Calculated properties

SmSF (P4/nmm) by r2SCAN shifted to the HSE06 gap -> n∞ 2.31, ε∞ 5.35, refractive index at 589 nm 2.43, birefringence in the long-wavelength limit 0.178, double refraction for 589 nm light 0.236, energy at which direct absorption first reaches 1 per micrometre 2.60 eV
K2(N3)I (P4/mbm) by r2SCAN shifted to the HSE06 gap + SOC -> n∞ 1.77, ε∞ 3.13, refractive index at 589 nm 1.81, birefringence in the long-wavelength limit 0.209, double refraction for 589 nm light 0.234, V-number 27
SiP (P-3m1) by r2SCAN+rVV10 shifted to the HSE06 gap -> n∞ 2.97, ε∞ 8.84, refractive index at 589 nm 3.26, birefringence in the long-wavelength limit 0.261, double refraction for 589 nm light 0.281, energy at which direct absorption first reaches 1 per micrometre 2.72 eV
Li2UCl6 (P-31m) by r2SCAN+U shifted to the HSE06 gap -> n∞ 1.80, ε∞ 3.22, refractive index at 589 nm 1.83, birefringence in the long-wavelength limit 0.005, double refraction for 589 nm light 0.006, V-number 32
CaTi2O4 (Cmcm) by r2SCAN+U shifted to the HSE06 gap -> n∞ 2.15, ε∞ 4.63, refractive index at 589 nm 2.26, birefringence in the long-wavelength limit 0.018, double refraction for 589 nm light 0.048, energy at which direct absorption first reaches 1 per micrometre 2.26 eV
Rb2LiCmI6 (Fm-3m) by r2SCAN+rVV10 shifted to the HSE06 gap -> n∞ 1.89, ε∞ 3.56, refractive index at 589 nm 1.94, V-number 23, energy at which direct absorption first reaches 1 per micrometre 4.13 eV, calculated absorption edge offset above Eg 0.11 eV
Tl2PuSbSe4 (P2/m) by r2SCAN+rVV10 shifted to the HSE06 gap -> n∞ 3.49, ε∞ 12.1, refractive index at 589 nm 4.42, birefringence in the long-wavelength limit 0.098, double refraction for 589 nm light 0.318, energy at which direct absorption first reaches 1 per micrometre 1.37 eV
K2PuO4 (I4/mmm) by r2SCAN shifted to the HSE06 gap -> n∞ 1.91, ε∞ 3.64, refractive index at 589 nm 1.97, birefringence in the long-wavelength limit 0.003, double refraction for 589 nm light 0.028, energy at which direct absorption first reaches 1 per micrometre 3.90 eV